DFT results

MoGe2 [Pnma], (100) surface, 12.6 Å film | optB86b-vdW | mean density of states in a window of roughly ±0.2 eV centred on E<sub>F</sub> 0.485 states/eV per atom
(110) Al1 Cu1 Ni1 surface [I4mm], 6.2 Å film | MACE-MPA-0 (machine-learned potential) | surface energy γ 1.38 J/m2
ordered Hf<sub>0.5</sub>Ti<sub>0.5</sub>O<sub>2</sub>, (001) film, about 7 Å thick (on the ordered crystal's own axes) | optB86b-vdW+U | E<sub>vac</sub> − E<sub>VBM</sub> 7.36 eV
(010) ordered Ta<sub>0.5</sub>Nb<sub>0.5</sub>Al<sub>3</sub> surface [C2/m], 7.7 Å film | PET-OMat-S (machine-learned potential) | surface energy γ 1.92 J/m2